First-principles data

Within B3LYP-D4/C-PCM with no outer waters, aqueous [Hg(C2H5NO2)(OH)]⁺ (distorted T-shaped, singlet, ligand bound by 1 amine N and 1 carboxyl O, protonated at carboxyl O; ligand, in any protonation state: glycinate) is found to have a Hg–N_amine bond distance of 2.109 Å, a Hg–O(carboxyl) bond length of 2.794 Å and a Hg–OH distance of 1.994 Å.